First-principles data

W3VS8 [Imm2], -0.5% uniaxial strain along [100]; PBE+D3(BJ); longest distance from W to its first shell of neighbours 2.408 Å; mean transverse strain 0.083 %
Re3WO12 [Pmm2, orthorhombic]; rVV10; longest distance from W to its first shell of neighbours 1.980 Å
MoW3Se8 [Imm2, orthorhombic], -2% biaxial strain in the (010) plane; PBE+D3(BJ); longest distance from W to its first shell of neighbours 2.525 Å; strain normal to the (010) plane 0.807 %
MoW2TaS8 [Pmm2, orthorhombic], +0.8% uniaxial strain along [100]; PBE+D3(BJ); longest distance from W to its first shell of neighbours 2.417 Å; mean transverse strain -0.131 %
W2TiRuO8 [Pm], +1% biaxial strain in the (001) plane; PBE; longest distance from W to its first shell of neighbours 2.084 Å; strain normal to the (001) plane -1.183 %
MoW2TaP4 [Pmm2, orthorhombic]; PBE; longest distance from W to its first shell of neighbours 2.502 Å
double perovskite strontium zinc tungstate [P2_1/c, monoclinic], +0.75% biaxial strain in the (001) plane; PBE; longest distance from W to its first shell of neighbours 1.941 Å; strain normal to the (001) plane -0.829 %
Hf2WSiO8 [Pm, monoclinic], at 1.5 GPa; r2SCAN; longest distance from W to its first shell of neighbours 2.080 Å; change in volume -0.579 %